Calculated properties

According to r2SCAN meta-GGA, an O atom (bonded to 2 Ga and 1 Zn; 3.78 Å from the defect) at an O vacancy holding two H (charge 0; as two H on metals; the missing O was bonded to 3 Ga; nearest metals Ga at 1.9 Å, Ga at 2.1 Å, Ga at 2.6 Å, Ga at 3.0 Å and Ga at 3.4 Å) in a-Ga-Zn-O (cation ratio Ga:Zn = 5:1) (remark: not checked against measurements; a learned potential made the glass; with the core hole its sign may differ) has an O 1s binding energy shift in the initial-state approximation, relative to the O mean in the pristine film of 0.05 eV and an initial-state contribution to the O 1s binding energy shift, referenced to the same atom with no defect present of 0.16 eV.
According to r2SCAN on HSE06 geometries, the N–Na complex (NO–NaMg) in magnesia (MgO) (space group Fm-3m, no. 225) (charge 0, spin 1, about C2v symmetry, nucleus: O with 5 Mg at 2.02 to 2.12 Å and 1 Na at 2.22 Å, 3.08 Å from the atom with the most spin, mean of 4 alike) has an eQV_zz/h at the ¹⁷O nucleus of 1.08 MHz and a spin-up minus spin-down electron count in the atom's Voronoi cell of 0.029 electrons.
According to PBEsol on r2SCAN geometries, vacancy-mediated migration of Ti in niobium disilicide (NbSi2) (space group P6_222, no. 180) (at a Nb lattice site with a paired Nb vacancy, rich limits bounded by the pure elements or by spontaneously forming vacancies, no competing compounds included) (remark: the same calculation in r2SCAN missed its lab check; an upper bound; diffusion in real samples may be far faster) has a diffusion activation energy at the equilibrium vacancy concentration under Nb-rich conditions of 8.60 eV and a diffusion activation energy at the equilibrium vacancy concentration under Si-rich conditions of 6.62 eV.
According to rev-vdW-DF2, the band of the torsion of OH bonded to Hf (mixed with the antisymmetric Hf-O stretch of OH bonded to two Hf; the lower in wavenumber of 2 such; one mode per cell) on amorphous HfO2 with 6.7 OH per nm² (1.2 nm² cell) (remark: not checked against measurements; one small patch, and a learned potential made the glass; less sure, as it couples to atoms that were held) has a per-cell infrared absorption intensity for light polarized normal to the surface of 38 km/mol.
According to PBE0-D3(BJ)/SMD//B3LYP-D4, Si-O bond rupture in the Si(CF3)(OH)2-OSiH3 model cluster by acid hydrolysis with H3O⁺(aq), representing a low-k film or a silane monolayer (plus 3 explicit H2O, etchant conc. 1 M, proceeding associatively) (remark: this method missed its lab check; probably too high, as the hydronium must stay beside the bond) has a Gibbs energy ΔG of the post-reactive complex relative to the reactants at infinite separation (25 °C) of 51.4 kJ mol⁻¹.
According to r2SCAN-D4/SMD//B3LYP-D4, the aqueous cleavage of the Si-Si bond of SiF3-SiH2SiH3 (a cluster model of silicon) by HF2⁻ (3 further explicit waters, etchant at 1 mol/L, an alternative to the lowest path found, associative path) (remark: this method missed its lab check; rough, as a constrained structure stands in for a saddle) has an activation free energy at 25 °C (largest rise from the reactants or any earlier minimum) of 49.5 kJ mol⁻¹.
At the r2SCAN meta-GGA level, interstitial Cl (Cl_i) in ditantalum carbide (Ta2C) (space group P-3m1, no. 164) (competing low-energy geometry, Cl_C plus the kicked-out C in an off-lattice position, Cl coordination: 6 Ta + 1 C, d(Cl–nearest ideal C site) = 0.22 Å) shows a q_Bader(Cl) of -1.06 e and a QTAIM atomic basin volume of Cl of 13.9 Å^3.
According to transition-state theory with Eckart tunneling on PW6B95-D3(BJ)//ωB97X-D3(BJ), the gas-phase protolysis Zr(OH)3Cl + H2O → Zr(OH)4 + HCl (remark: the same calculation in ωB97M-V missed its lab check on rates) has a log10(k∞/cm³ molecule⁻¹ s⁻¹) at 100 °C of -17.2, a log10(k∞/cm³ molecule⁻¹ s⁻¹) at 200 °C of -16.4, a log10(k∞/cm³ molecule⁻¹ s⁻¹) at 300 °C of -15.8 and a log10(k∞/cm³ molecule⁻¹ s⁻¹) at 400 °C of -15.3.
At the r2SCAN+rVV10 level, a near-interface V_S–F complex for h-BN on single-layer MoS2 (1.5 Å from interface 1 in monolayer MoS2) (remark: one site in one model; includes a wider rearrangement of the stack; the same calculation in HSE06 missed its lab check) shows an Et − EV (+1/0, ML MoS2) of 1.07 eV.
According to transition-state theory with Eckart tunneling on ωB97M-V//ωB97X-D3(BJ), the gas-phase protolysis MoH2Cp2 + (CH3)2NNH2 → MoH(CH3N(CH3)NH)Cp2 + H2 (remark: this method missed its lab check on rates) has a log10(k∞/cm³ molecule⁻¹ s⁻¹) at 100 °C of -52.0, a log10(k∞/cm³ molecule⁻¹ s⁻¹) at 200 °C of -44.3, a log10(k∞/cm³ molecule⁻¹ s⁻¹) at 300 °C of -39.2 and a log10(k∞/cm³ molecule⁻¹ s⁻¹) at 400 °C of -35.6.
According to HSE06 ΔSCF on r2SCAN+rVV10 geometries, a surface O atom (bonded to 3 Al; 2.5 Å below the adsorbate-free surface's top heavy atom; one of 2 alike) beside intact adsorbed acetic acid on hydroxylated (1-102) surface of α-Al2O3 with OH coverages of 4.1 nm⁻² (terminal) and 4.1 nm⁻² (bridging) (at a coverage of 0.82/nm²) (remark: a bond of the surface opens) has an O 1s core-level binding energy (CLBE, from the surface's pre-adsorption vacuum level, aligned to one measured peak) of 534.82 eV and an oxygen 1s core-electron binding energy shift (ΔCEBE) from the same level in the substrate of -0.94 eV.
According to DFT (PBEsol), polar orthorhombic (Pca21) Hf0.5Zr0.5O2 with Ce on 12.5% of the cation sites (clamped to the polar phase's (111) plane at 0% biaxial strain, in its own lowest orientation, one quasi-random Hf14Zr14Ce4O64 cell) (remark: not checked against measurements) has an energy referenced to the polar Pca21 film of 0.0 meV per formula unit.
At the r2SCAN meta-GGA level, an O vacancy near the interface of Al2O3 on In0.5Ga0.5As(110) (1.1 Å into the amorphous Al2O3 from interface 1, the upper (110) face of In0.5Ga0.5As against Al2O3, total charge +1, reaction: H in the O vacancy → the vacancy + H on a nearby anion) (remark: one path at one site in one model; the reactants have a lower arrangement; not checked against measurements) shows an EFS − EIS of 1.08 eV.
According to RPBE//rev-vdW-DF2, the reaction ZrCl4(g) + 13/6 [AlCl3]2(g) + 13/2 H2(g) → ZrAl3(s) + 4/3 AlCl3(g) + 13 HCl(g) (remark: this method missed its lab check, putting depositions too far uphill) has a ΔE_rxn (electronic) of 14.24 eV, a reaction free energy at 200 °C with each gas at 1 bar of 10.90 eV, a reaction free energy at 300 °C with each gas at 1 bar of 10.22 eV and a reaction free energy at 400 °C with each gas at 1 bar of 9.55 eV.
At the harmonic transition-state theory on RPBE//rev-vdW-DF2 level, the transfer of one hydrogen atom from CH3CH2OH* to the surface, leaving CH3CH2O*, on Mo(110) initially covered with 2.3 EtCp groups/nm² (supercell area of 1.75 nm²) (remark: any barrier to entering the layer is left out) shows a log10 of the reactive sticking probability at 300 °C, assuming no blocking by the layer of -11.1.
According to r2SCAN meta-GGA, B_i migration in tantalum mononitride (TaN) (space group P-62m, no. 189) (stable site: B on an N site with the N kicked out, topmost saddle for [001] hopping, B next to 1 N, host N pushed off-site) has a minimum B-N distance of 1.32 Å, an off-centre distance of boron from the closest ideal nitrogen site (vacated) of 0.67 Å and a boron hopping distance of 2.35 Å.
According to r2SCAN+rVV10 on rev-vdW-DF2 geometries, an ordered monolayer of the thiol C7H8S (R-SH → RS* + ½ H2, R = benzyl) on bare Rh(111) (4.6 molecules per nm², 2 per cell) (remark: this kind of calculation missed its lab check; such changes were mostly too negative) has a ΔΦ of -1.56 eV.
At the harmonic transition-state theory on optB88-vdW//rev-vdW-DF2 level, the elementary step COOH(ad) → CO(ad) + OH(ad) on HfSi(210) terminated by Si atoms (axis order b < c < a) (remark: the same calculation in rev-vdW-DF2 missed its lab check on barriers) shows a log10 k_fwd (s⁻¹) at 200 °C of 11.7, a log10 k_fwd (s⁻¹) at 300 °C of 12.0, a log10 k_fwd (s⁻¹) at 400 °C of 12.2 and a log10 of the reverse rate coefficient in s⁻¹ per surface site at 300 °C, for unit coverages of the reacting species of 0.0.
According to rev-vdW-DF2, the band of the Si-H stretch of SiH bonded to three Si (one mode per cell) at the reacting site before the step O-H* + O-HfCl3* → (O)2HfCl2* + HCl (earlier: HfCl4 binds at O-H and loses Cl as HCl) on silicon (100)-(2×1) surface with one OH group and one hydrogen atom per dimer and the groups lined up on one side of the row (1.2 nm² surface cell) (remark: not checked against measurements) has a per-cell infrared absorption intensity for light polarized normal to the surface of 6.6 km/mol.
According to rev-vdW-DF2//r2SCAN+rVV10, the reaction H2O → OH* + H* (dissociative adsorption) on bare GaN(10-10) surface (0.99 nm² supercell) (remark: not checked against measurements) has an energy change on going from the separated reactants to the product of -1.92 eV and an energy of the product at the best site found, relative to the separated reactants of -2.25 eV.
According to r2SCAN+rVV10, one Si atom on free-standing pristine graphene (remark: bonds of the sheet break open; the atom probably desorbs more easily than it passes; assumes that the spin changes freely) has a zero-point correction to the barrier for crossing the sheet from where the species lands of 0.03 eV.
According to r2SCAN on r2SCAN+rVV10 geometries, a C atom (in C6H18HfN3; bonded to 3 H and N; one of 6 alike) of the adsorbed product of the step S-H* + Hf(NMe2)4 → S-Hf(NMe2)3* + HNMe2 on Ge(100)-(2×1), with one SH and one H on each dimer, and every SH on the same side of the row (coverage 0.78 per nm²) (remark: the product may have lower forms) has a ground-state q_Bader(C) of 0.40 e, a QTAIM charge of C in the presence of the core hole, including the hole's charge of -0.73 e, an increase in the adsorbate's Bader electron population with the core hole (an overestimate of the charge transfer) of 0.13 and a max–min spread in initial-state C 1s chemical shifts among like atoms of 0.22 eV.
According to PBEsol on HSE06 geometries, the Li–F complex (Li_Zn–F_i) in indium gallium zinc oxide (InGaZnO4) (space group P2/m, no. 10) (Ga and Zn ordered in rows, charge -1, spin 1/2, about C1 symmetry, nucleus: O with 2 Ga at 1.82 to 2.14 Å and 1 Zn at 2.12 Å, with the most spin) has a Fermi contact hyperfine coupling a_iso of ¹⁷O of -23.6 MHz, an axial component of the ¹⁷O hyperfine tensor, (A∥ − A_iso)/2 of -85.1 MHz, an eQV_zz/h at the ¹⁷O nucleus of -7.16 MHz and a spin-up minus spin-down electron count in the atom's Voronoi cell of 0.538 electrons.
According to r2SCAN+rVV10 on r2SCAN geometries, an excess Ta atom in non-crystalline Si2N2O (defect charge +3, EF at mid-gap, mean over cells (lowest-energy site in each)) (remark: not checked against measurements; a learned potential made the glass; the guest binds to a flaw of the glass in some cells) has an E_sol (ref. bulk Ta) of 4.56 eV and a solution energy relative to an isolated Ta atom of -3.75 eV.